Computed values

compound; symmetry; case; theory; remark; result
O vacancy near the interface of SiO2 on Si0.75Ge0.25(001) strained to Si; -; 2.0 Å into the amorphous SiO2 from interface 1, total charge 0, reaction: Si-Si + NH3 → Si-NH2 + H-Si; RPBE; "one path at one site in one model; an end point may not be fully relaxed; may include a change elsewhere in the stack; the path dips below its end; not checked against measurements"; energy of the final state relative to the neutral site alone and NH3 in the gas 0.82 eV
Ru(10-10) slab, initially bare, with Cl surface coverage of 1.1 atoms per square nanometre; -; reaction HCl(g) → Cl(surface) + 1/2 H2(g), in-plane supercell area: 0.92 nm2; RPBE//r2SCAN+rVV10; "r2SCAN+rVV10 missed its lab check; its electronic state is in doubt; r2SCAN+rVV10's magnetism here may be an artefact"; mean reaction energy (from zero up to this coverage) -1.31 eV
ZrSi2; Cmcm; Ge migration by the interstitial mechanism, axes c < a < b; r²SCAN; -; "Bader charge of Ge (at the transition state) -0.67 e; magnetic moment of Ge (at the transition state) 0 μB; relaxation volume (at the transition state) 17.7 Å³; shortest Ge-Si distance (at the transition state) 2.50 Å; shortest Ge-Zr distance (at the transition state) 2.68 Å"
α-tin(II) oxide; -; O-site vacancy adjacent to interstitial H, in the +1 charge state, Cs site symmetry (approximately D2d); RPBE at r2SCAN's lattice; the H fills the vacancy; mean distance from H to 3 Sn neighbours (for the defect's H, 72-site cell, one k-point) 2.359 Å